Computed values

| Formula | Space group | Case | Method | Remark | Formation energy E_f [eV] |
|---|---|---|---|---|---|
| orthorhombic AlGaNiO4 | Imma | neutral oxygen monovacancy (next to 1 Al, 1 Ga and 2 Ni), 28-atom cell, from the pure elements | r2SCAN+rVV10 | not the ground state | 4.96 |
| trigonal TaHfS2Se2 | P3m1 | neutral selenium-on-sulfur antisite defect (next to 3 Ta), 24-atom cell, from the pure elements | HSE06+D3(BJ) | doubtful: it includes the strain energy of another functional's geometry | 0.35 |
| cubic NbTa3K4O12 | Im-3m | neutral oxygen monovacancy (next to 1 Nb and 1 Ta), 40-atom cell, from the pure elements | MACE-MPA-0 (machine-learned potential) | - | 4.96 |
| Mo2CoNi | I4/mmm | neutral Mo-on-Co antisite, 32-atom cell, from the pure elements | r²SCAN | - | 0.67 |
| LaSc3O6 | R3 | neutral Sc vacancy (site 1 of 3), 40-atom cell, from the pure elements | HSE | - | 14.14 |
| cubic AlOsMoLi | F-43m | neutral aluminum-on-lithium antisite defect, 32-atom cell, from the pure elements | PET-OMat-S (machine-learned potential) | - | 0.18 |
| monoclinic GaIn5P3As3 | Cm | neutral indium monovacancy (site 4 of 5), 36-atom cell, from the pure elements | vdW-DF-C09 | doubtful: it includes the strain energy of another functional's geometry | 3.64 |
| Hf6NbSn2 | P31m | neutral Hf vacancy (11-fold site), 27-atom cell, from the pure elements | MACE-MPA-0 (machine-learned potential) | doubtful: it relaxed to a cell whose proportions differ from the given one's by over 8% | 2.30 |
| monoclinic Mo3TaSe7Te | Cm | neutral molybdenum monovacancy (next to 5 Se and 1 Te), 24-atom cell, from the pure elements | r2SCAN+rVV10 | - | 4.50 |
| monoclinic Ba2GeO2Te2 | P21/m | neutral germanium monovacancy, 28-atom cell, from the pure elements | r2SCAN+rVV10 | - | 4.84 |
| Zr2TiSn2Se10 | C2/m | neutral Ti-on-Zr antisite, 30-atom cell, from the pure elements | MACE-MPA-0+D3(BJ) (machine-learned potential) | - | 0.69 |
| hexagonal Cu3Ca2Ge | P63/mmc | neutral copper monovacancy, 36-atom cell, from the pure elements | PET-OMat-S (machine-learned potential) | - | 0.87 |
| tetragonal AlGaAsSb | P-4m2 | neutral copper at an interstitial site, 32-atom cell, from the pure elements | PET-OMat-S (machine-learned potential) | - | 1.19 |
| orthorhombic SnTi2Pb3O9 | Pmm2 | neutral oxygen monovacancy (site 3 of 6), 30-atom cell, from the pure elements | r2SCAN+rVV10 | doubtful: it includes the strain energy of another functional's geometry | 5.55 |
| rhombohedral ZnCaAsH | R-3m | neutral arsenic-on-zinc antisite defect, 56-atom cell, from the pure elements | GGA-PBEsol | - | 2.01 |
| trigonal Sn5Cu2AgAu4 | P3m1 | neutral copper monovacancy (next to 3 Ag, 2 Au and 3 Sn), 36-atom cell, from the pure elements | HSE | doubtful: it includes the strain energy of another functional's geometry | 0.34 |